H-terminated Si(100)-(2×1), one H per dimer atom, etch step (*Si)2(*SiH)SiH + CF2(g) → (*Si)2SiH-CF2-*SiH (CF2 inserting into the Si-Si dimer bond), in-plane supercell area: 1.18 nm2 by r2SCAN+rVV10 -> length of the new Si-C bond in the product (shorter of two) 1.94 Å, length of the new Si-C bond in the product (longer of two) 1.94 Å